Na2SrLaF8 (space group #119) by r²SCAN -> field gradient Vzz (Sr) -1.11 ×10²¹ V/m², field gradient's asymmetry (Sr) 0.00, quadrupole coupling size (Sr) 8.19 MHz, highest NQR line (Sr) 1.36 MHz, field gradient Vzz (La) -1.82 ×10²¹ V/m², field gradient's asymmetry (La) 0.00
tellurium(VI) oxide (space group #62) by r²SCAN -> field gradient Vzz (Te) -1.87 ×10²¹ V/m², field gradient's asymmetry (Te) 0.32
Zr6CoSb2 (space group #189) by r²SCAN -> field gradient Vzz (Co) 8.77 ×10²¹ V/m², field gradient's asymmetry (Co) 0.00, quadrupole coupling size (Co) 89.1 MHz, highest NQR line (Co) 19.1 MHz, field gradient Vzz (Sb) 0.57 ×10²¹ V/m², field gradient's asymmetry (Sb) 0.00
Nd4FeOS6 (space group P63mc) by r²SCAN -> field gradient Vzz (Fe) 15.1 ×10²¹ V/m², field gradient's asymmetry (Fe) 0.01, field gradient Vzz (O) 0.96 ×10²¹ V/m², field gradient's asymmetry (O) 0.10, quadrupole coupling size (O) 0.596 MHz, highest NQR line (O) 0.178 MHz